According to r2SCAN with HSE06 band edges, interstitial Na in alpha-Si3N4 [P31c] (in the growth that favours it most, with chemical potentials relative to the elements of -0.59 eV for Na) (remark: a lower state may be missing; not checked against measurements) has a formation energy with Fermi level at valence band top (charge +1) of -2.79 eV and a formation energy with Fermi level in mid gap of 0.28 eV.
According to r2SCAN+rVV10, the perovskite modification of CaZrO3 (stress-free, space group Pnma) (remark: not checked against measurements) has an effective coordination number of Zr of 6, a largest displacement of Zr from its ideal site of 0.00 Å and a largest displacement of O from its ideal site of 0.65 Å.
According to r2SCAN meta-GGA, an O atom (bonded to 4 In; 3.03 Å from the defect) at interstitial H (charge -1; as a hydroxyl; nearest metals Zn at 2.3 Å, Ga at 2.4 Å, In at 2.6 Å, In at 2.6 Å and In at 2.9 Å) in amorphous oxide with a metal composition of In:Ga:Zn = 10:1:1 (remark: not checked against measurements; a learned potential made the glass; it may ionize in a larger cell; metals trap two of the electrons, and in HSE06 such forms are almost never as stable as charge +1; includes a lasting rearrangement of the glass; without the cell's charged background, about 0.2 eV higher per unit of positive charge; with the core hole its sign may differ) has an initial-state O 1s binding-energy shift (relative to its element's mean in the defect-free film) of 0.32 eV and an initial-state O 1s binding-energy shift (relative to the same atom without the defect) of 0.26 eV.
According to r2SCAN+rVV10, the reaction Al-N + H2O → Al-OH + H-N of one molecule with one Al-N bond in AlN (amorphous) (at one 2.04 Å bond picked for a low transition state, with the attacked Al bonded to 4 N, and the leaving N to 4 Al at angles of 87°, 114° and 116° to the bond, in the product) (remark: a learned potential made the glass; other bonds change too) has a distance from the attacked Al to the leaving N of 2.97 Å, a distance from the attacked Al to the molecule's O of 1.81 Å, a distance from the molecule's O to the transferred H of 2.24 Å and a distance from the leaving N to the transferred H of 1.02 Å.
At the B3LYP-D4/C-PCM with 12 explicit outer waters level, aqueous [CeF6]²⁻ (octahedral, singlet) shows a mean bond length from Ce to F of 2.186 Å, a number of hydrogen bonds donated to the outer waters of 0.00 and a number of hydrogen bonds accepted from the outer waters of 7.
At the rev-vdW-DF2 level, cyclo[CH2CHCHCHCHCH] on Si-terminated tetragonal WSi2(112) (remark: this method missed its lab check) shows a formation energy (against CH4(g) and H2(g)) of 5.02 eV.
According to r2SCAN meta-GGA, an O atom (neighbours Ga at 1.82 Å (which has 4 O), In at 2.02 Å (5 O), Zn at 2.05 Å (4 O); 2.55 Å from the defect) at interstitial H (charge -1; as H on metal; nearest metals Zn at 1.7 Å, In at 2.0 Å, Zn at 2.1 Å, Ga at 2.7 Å and Ga at 3.4 Å) in melt-quenched amorphous InGaZnO4 (quench rate 270 K/ps) (remark: such values missed their lab check; a learned potential made the glass; usually not the lowest form at this charge) has a quadrupole coupling C_Q of ¹⁷O of 5.78 MHz and a field-gradient asymmetry η of 0.24.
At the PBE0-D3(BJ)/SMD//B3LYP-D4 level, the aqueous oxidation of the Ge-H bond of GeH(SiH3)(OH)-H (a cluster model of SiGe) by peracetic acid (3 further explicit waters, etchant at 1 mol/L, one-step oxidation) (remark: this method missed its lab check) shows a Gibbs energy of the reactant complex relative to the separated reactants (25 °C) of 17.9 kJ/mol, a Gibbs energy of the transition state relative to the separated reactants (Ge-O forms, H-O forms, Ge-H breaks and O-O breaks, 25 °C) of 92.4 kJ/mol and a Gibbs energy of the product complex relative to the separated reactants (25 °C) of -361.6 kJ/mol.
According to GGA-PBEsol, atomic fluorine adsorbed on the (0001) surface of elemental ruthenium [No. 194] (unreconstructed, with the B step (close-packed, with a triangular microfacet), on the vicinal (01-19) surface with terraces 10.5 Å wide on average, between A and B steps in turn, one F per 8.1 Å of step, with F at the step, bonded to 1 Ru of the step's edge) has a height above the unrelaxed step edge of 1.70 Å, an offset from the unrelaxed step edge towards the lower terrace of 0.68 Å and a shortest F-Ru distance of 1.90 Å.
At the rev-vdW-DF2 level, H2O adsorbed on Ni-terminated δ-Ni2Si(100) (axes b < a < c) shows a zero-point energy change on adsorption of 0.08 eV, a net Bader charge on the adsorbate of 0.06 e, a work function change on adsorption (one adsorbate per 1.05 nm²) of -0.64 eV and a highest harmonic wavenumber of the adsorbate of 3696 cm-1.
At the r2SCAN+rVV10 level, a free-standing wurtzite (P6_3mc) ZnO(11-20) slab with 10 cation layers (with 3 H2O taken up on each face per 29 Å² cell) (remark: not checked against measurements) shows a mean bond length in cation layer 1 (counted from the surface, mean of both faces) of 1.968 Å, a mean bond length in cation layer 2 (counted from the surface, mean of both faces) of 1.969 Å, a mean bond length in cation layer 3 (counted from the surface, mean of both faces) of 1.970 Å, a mean bond length in cation layer 4 (counted from the surface, mean of both faces) of 1.969 Å and a mean bond length in cation layer 5 (counted from the surface, mean of both faces) of 1.969 Å.
At the PW6B95-D3(BJ)//ωB97X-D3(BJ) level, ZrF4 + SiH4 → Zr(SiH3)F3 + HF (silylation, gas phase) (remark: not checked against measurements; the saddle lies below the separated products) shows an activation enthalpy at 298 K (from separated reactants, singlet path) of 199.1 kJ/mol.
At the r2SCAN+rVV10 level, the reaction [C4H12NSi]* + Mo(NMe2)4 → NMe2* + [C4H12NSi]Mo(NMe2)3* (Mo(NMe2)4 = tetrakis(dimethylamido)molybdenum) at a full inhibitor layer of bis(dimethylamino)dimethylsilane (bound by SiMe2(NMe2)2 → SiC4H12N* + C2H6N*; 1.1 per nm²) on TiN (100), bare (1.78 nm² cell) (remark: not checked against measurements; its electronic state is in doubt) shows a reaction energy (from the separated reactants to the adsorbed products) of 0.89 eV.
At the r2SCAN meta-GGA level, gallium-site lithium (LiGa) in wurtzite gallium mononitride (net spin 1 μB at charge -1 and 0 μB at charge -2) shows a mass-weighted displacement ΔQ between the charge states (-1/-2) of 1.40 amu^½ Å and a largest displacement of an atom between the charge states (-1/-2) of 0.18 Å.
At the RPBE level, O at the coincidence interface of Mo(110) with N-terminated TiN(111) (one solute atom per 0.98 nm², matched at 14:13 surface cells, rotated by 0.8°, TiN strained by 0.2% and -2.7%) (remark: not checked against measurements; an idealized interface, with no sites tried inside the TiN) shows a segregation energy from an interstitial site in bulk Mo (negative if bound) (most stable site) of -1.85 eV.
According to HSE06-D3(BJ)//r2SCAN+rVV10, the reaction O-SiH2(NHtBu)* + H2O → O-SiH2(OH)* + tBuNH2 (co-reactant's ligand exchange; following O-H* + SiH2(NHtBu)2 → O-SiH2(NHtBu)* + tBuNH2; the grafted Si is bonded to one O of the surface) on α-cristobalite SiO2(101) with single silanols (one OH per surface Si) at 4.9 per nm² (1.63 nm² cell) (remark: not checked against measurements) has an adsorption energy before reaction (negative if bound) of -0.75 eV, a reaction energy (from the separated reactants to the separated products) of -0.27 eV, a reaction energy (from the separated reactants to the adsorbed products, before desorption) of -1.17 eV and a desorption energy of the gaseous product of 0.90 eV.
According to DFT-LDA, Mg-substituted wurtzite ZnO (33.3% cation-site substitution) ((0001) film at -1% biaxial strain, one quasi-random Zn32Mg16O48 cell, uniform polarization reversal through the layered hexagonal structure) has a spontaneous polarization (half the charge switched along c) of 89.4 μC/cm².
At the PBEsol on HSE06 geometries level, Al on Si's site next to Zn on Si's site in diamond cubic Si [Fd-3m] (charge 0, spin 1/2, about Cs symmetry, nucleus: Al with 3 Si at 2.40 to 2.41 Å and 1 Zn at 2.88 Å, part of the defect, 4.02 Å from the atom with the most spin) (remark: the cell is far too small for this state) shows a quadrupole coupling eQVzz/h of ²⁷Al of 25.0 MHz and a net spin on the atom (in its Voronoi cell) of 0.015 electrons.
According to rev-vdW-DF2//r2SCAN+rVV10, bis(acetylacetonato)dioxomolybdenum adsorbed on a full inhibitor layer of acetylacetone (enol) (bound by Hacac → C5H7O2* + ½ H2; 3.3 per nm²) on clean (110) surface of molybdenum (1.54 nm² cell) (remark: not checked against measurements) has a molecular adsorption energy (negative if bound) of -0.77 eV.
At the HSE06 on r2SCAN geometries level, an In atom (bonded to 6 O at 2.08 to 2.32 Å) in amorphous oxide with a metal composition of In:Ga:Zn = 3:1:1 (defect-free, quenched sample 4) (remark: such values missed their lab check, which had only other elements; a learned potential made the glass) shows a quadrupole coupling C_Q of ¹¹⁵In of 189 MHz.
At the r2SCAN on PBEsol geometries level, Cr on Cu's site at the 1/2⟨110⟩ edge dislocation in Cu [Fm-3m] (Burgers vector 1/2⟨110⟩, line along ⟨112⟩, glide plane (111), one defect per 8.7 Å of line) (remark: this method missed its lab check) shows a binding energy to the dislocation (positive if they attract) of 0.19 eV.
At the ωB97M-V//ωB97X-D3(BJ) level, the gas-phase ion-pair formation e⁻ + RhCp(CO)(py) → RhCp(CO)⁻ + pyridine⁺ + e⁻ (py: pyridine) (remark: not checked against measurements) shows a thermochemical threshold energy at 0 K of 9.11 eV.
According to ωB97M-V with measured sublimation enthalpies, the reaction Rh(EtCp)(cod)(g) + 39/2 H2(g) → Rh(s) + 15 CH4(g) (cod: 1,5-cyclooctadiene) (remark: this method missed its lab check) has a reaction enthalpy at 298 K of -14.23 eV.
According to ωB97M-V//r2SCAN+rVV10 with a CCSD(T) cluster correction, the reaction SiH2(g) + H* → SiH3* (insertion in a surface bond) at a surface Si atom at a step's edge on 4H-SiC(000-1) with bilayer steps and an adsorbed H layer (2.62 nm² cell) (remark: not checked against measurements; a structure isn't fully relaxed) has an adsorption energy before reaction (negative if bound) of -0.92 eV and a reaction energy (from the separated reactants to the product) of -2.38 eV.